First-principles data

| crystal | theory | remark | reaction barrier measured from the adsorbed reactant [eV] | apparent activation energy relative to the gas-phase reactant [eV] |
|---|---|---|---|---|
| SiHCl₃(ads) → SiCl₃(ads) + H(ads) on the Mo(111) surface | optB88-vdW//rev-vdW-DF2 | the same calculation in rev-vdW-DF2 missed its lab check; it probably has a faster way to split; the saddle is mainly another motion than the bond's breaking; further bonds break past the saddle | 0.02 | -0.75 |
| CH₃NC(CH₃)NCH₂(ads) → CH₃NC(CH₃)NCH(ads) + H(ads) on the Ru(101̄5) surface | rev-vdW-DF2 | this method missed its lab check | 0.74 | -3.00 |